| Crystal | Space group | Theory | Remark | Result |
|---|---|---|---|---|
| anti-B-sesquioxide-type magnesium nitride | No. 12 | r2SCAN | - | mean Mg Bader volume 5.2 Å3; mean N Bader volume 21.0 Å3 |
| Y2CuPdO6 | No. 14 | r2SCAN | elastically unstable | density 6.51 g/cm^3 |
| Rb2ZnO2 | P21/c | r2SCAN | - | Pugh's ratio B/G 2.63; longitudinal wave velocity 3.35 km s⁻¹; shear sound velocity 1.68 km s⁻¹; vm 1.89 km s⁻¹; T_Debye 204 K; glass limit of κ_lat 0.49 W m-1 K-1 |
| LaYAg2Sn2 | No. 156 | r2SCAN | metallic, and in good metals electrons carry most of the heat | Pugh's ratio B/G 1.73; longitudinal wave velocity 4.14 km s⁻¹; shear sound velocity 2.37 km s⁻¹; vm 2.63 km s⁻¹; T_Debye 267 K; glass limit of κ_lat 0.57 W m-1 K-1 |
| SmCdB5O10 | No. 14 | r2SCAN shifted to the HSE06 gap | - | long-wavelength refractive index 1.75; optical dielectric constant 3.06; refractive index at 589 nm 1.76; double refraction at long wavelengths 0.032; 589 nm birefringence 0.034; Abbe number 72 |
| Am3NbO7 | No. 2 | r2SCAN | - | total spin magnetic moment with spin-orbit coupling 17.52 μB per formula unit |
| C6H15ClN2S | P-1 | r2SCAN+rVV10 | - | electron DOS effective mass 6.8 m_0; effective conduction band density of states (300 K) 4.4e+20 cm^-3; spacing of the two lowest CBs 0.04 eV; mh* 34 m_0; mh* (DOS) 23 m_0; effective density of states in the valence band at 300 K 2.7e+21 cm^-3 |
| Ca2Pd2Ge3 | No. 63 | r2SCAN | - | G 48.3 GPa; Young's modulus E 122 GPa; Poisson's ratio 0.27; density 6.18 g/cm^3; modulus of hydrostatic compression 86.0 GPa; universal anisotropy index (5G_V/GR + KV/KR − 6) 0.23 |
| Hf2RhSi2 | No. 127 | r2SCAN | - | intensity reflection coefficient at 450 nm 50 %; intensity reflection coefficient at 550 nm 47 %; intensity reflection coefficient at 633 nm 52 %; intensity reflection coefficient at 650 nm 52 % |
| Ru2CrGa | No. 123 | r2SCAN | - | Vzz at the Ru nucleus -2.15 ×10²¹ V/m²; quadrupole asymmetry parameter for ruthenium 0.13; magnitude of CQ(Ru) 23.9 MHz; highest NQR transition frequency for Ru 7.14 MHz; Vzz at the Cr nucleus -2.14 ×10²¹ V/m²; quadrupole asymmetry parameter for chromium 0.36 |
| Hf6CrSb2 | P-62m | r2SCAN | - | ΔEf -0.37 eV per atom |
| Na4PdIn3O8 | C2/m | r2SCAN | - | TN 16 K; MFA critical temperature Tc 31 K; Curie–Weiss θ -38 K; width of the magnon spectrum 18 meV; speed of the fastest magnons 15 km s⁻¹; minimum spin-wave velocity 0.83 km s⁻¹ |
| LaTiAs | No. 129 | r2SCAN | - | Drude plasma energy ħΩ_p 2.05 eV; RMS Fermi velocity 2.82 ×10⁵ m/s; ρ0 × λ 35.3 ×10⁻¹⁶ Ω m²; lowest plasma frequency ωp 1.51 eV; maximum Drude plasma frequency 2.28 eV; electrical resistivity times electron mean free path (ρ·λ) for transport along the best axis 28.5 ×10⁻¹⁶ Ω m² |
| Sr3PbBr8 | C222 | r2SCAN+rVV10 shifted to the HSE06 gap | - | long-wavelength refractive index 1.79; optical dielectric constant 3.19; refractive index at 589 nm 1.83; double refraction at long wavelengths 0.028; 589 nm birefringence 0.031; Abbe number 25 |
| C8H4Cl12CuN6 | No. 2 | r2SCAN+rVV10 shifted to the HSE06 gap | - | refractive index at 589 nm for light polarized at 45° to b 1.69; refractive index at 589 nm for light polarized in a second direction, also 45° from b 1.79; refractive index at 589 nm at 37° to the c axis 1.83 |
| YSc2Al6 | No. 191 | r2SCAN | - | G 71.5 GPa; Young's modulus E 168 GPa; Poisson's ratio 0.17; density 3.29 g/cm^3; modulus of hydrostatic compression 84.2 GPa; universal anisotropy index (5G_V/GR + KV/KR − 6) 0.24 |
| PdCd2Ga | No. 194 | r2SCAN | - | resistivity × MFP, worst axis 30.8 ×10⁻¹⁶ Ω m² |
| UAuSi | No. 187 | r2SCAN | - | mean net atomic charge of U from Bader analysis 1.66 e; mean net atomic charge of Au from Bader analysis -1.45 e; mean net atomic charge of Si from Bader analysis -0.20 e |
| RbK3Mg2Ge2 | No. 6 | r2SCAN | - | electron effective mass 0.14 m_0 |
| Eu(H2SO4)2(HSO4)2 | P-1 | r2SCAN+rVV10 | - | volume 11.5 Å³/atom |
| potassium hexafluoroiridate(IV) | No. 164 | r2SCAN | - | me* in the ab plane 32 m_0 |
| CaCo2Si2 | P4/nmm | r2SCAN | - | nearest-neighbour bond length d(Co–Si) 2.27 Å; nearest-neighbour bond length d(Ca–Co) 2.99 Å |
| Y6CTe5 | No. 12 | r2SCAN+rVV10 | - | real part of the dielectric function at 633 nm 3.9; dielectric loss factor ε″ at 633 nm wavelength 4.0 |
| Mn2VO5 | No. 15 | r2SCAN+U | - | nearest-neighbour bond length d(V–O) 1.69 Å; nearest-neighbour bond length d(Mn–O) 1.95 Å |
| Cr3SnN | No. 115 | r2SCAN | - | elastic stiffness C11 196 GPa; elastic stiffness C12 63.8 GPa; elastic stiffness C13 76.7 GPa; elastic stiffness C33 222 GPa; elastic stiffness C44 31.2 GPa; elastic stiffness C66 45.3 GPa |
| K2TlCeSe4 | No. 10 | HSE06 | - | maximum absolute local magnetic moment on Ce (atomic-sphere integration) 0.95 μ_B |
| Sr2Pt4Zn3Si | No. 115 | r2SCAN | - | resistivity × MFP, worst axis 34.5 ×10⁻¹⁶ Ω m² |
| Ca2In3Si2 | No. 12 | r2SCAN | - | real part of the dielectric function at 633 nm -6.0; dielectric loss factor ε″ at 633 nm wavelength 23 |
| Sr5Cu3 | No. 140 | r2SCAN | - | ΔEf 0.02 eV per atom |
| CdInGaTeSe3 | No. 1 | r2SCAN+rVV10 | - | nearest-neighbour bond length d(Ga–Se) 2.42 Å; nearest-neighbour bond length d(In–Se) 2.60 Å; nearest-neighbour bond length d(Ga–Te) 2.62 Å; nearest-neighbour bond length d(Cd–Se) 2.65 Å |
| Ba3Cu2As4 | No. 12 | r2SCAN+rVV10 | - | N(EF) 0.041 per eV per atom |
| SrRh6Ge3Si | P-6m2 | r2SCAN | - | volume 15.4 Å³/atom |